formula; symmetry; case; functional; remark; result
monoclinic Li1 S2 Sb1; C2/c; -; PET-MAD-S 1.6 (machine-learned potential); -; energy per atom referenced to the R3m structure -149.4 meV/atom
orthorhombic Mo1 Ti1; Cmmm; -; PBE; -; B0 176 GPa
wurtzite MgS; P6₃mc; (0001) biaxial strain, ε = +0.8%; PBEsol; -; strain perpendicular to the (0001) plane -0.931 %
hexagonal ordered Hg₀.₅Zn₀.₅S; P6₃mc; +0.75% axial strain in the [1-100] direction; r²SCAN; -; conduction-band effective mass 0.10 m0
orthorhombic O5 Sc2 Ti1; Cmc2₁; -; r²SCAN; doubtful: it includes the strain energy of another functional's geometry; E_form -3.69 eV/atom
Fe3CoNi2; P3m1; -; PET-OMat-S (machine-learned potential); -; B0 63 GPa
hexagonal Br1 Ga2 Sb1; P-6m2; -; rev-vdW-DF2; -; "a-axis lattice constant 3.720 Å; c-axis length 20.05 Å; D_calc 4.714 g/cm3; average distance from each atom to its closest neighbor 2.683 Å"
Nb₇Co₆ μ phase; -; +1% axial strain in the [0001] direction; PBE; -; DOS within ~0.4 eV of EF 1.077 states/eV per atom